Task: estimate the r²SCAN result for Ba2Pd2Si (Fdd2).
Answer: shear modulus 16.8 GPa, Young's modulus 45.3 GPa, Poisson ratio (ν) 0.34, mass density 6.61 g cm⁻³, bulk modulus 45.7 GPa and universal anisotropy 1.1

Q: What does r²SCAN give for Pb<sub>2</sub>CdTeO<sub>6</sub> (C2/c, #15)?
A: The shear modulus is 37.8 GPa, the Young's modulus is 102 GPa, the Poisson ratio (ν) is 0.35, the mass density is 8.83 g cm⁻³, the bulk modulus is 111 GPa and the universal anisotropy is 0.20.
Experimentally, Pb2CdTeO6 (monoclinic) has a density of 8.932 g/cm³ (calculated from X-ray cell).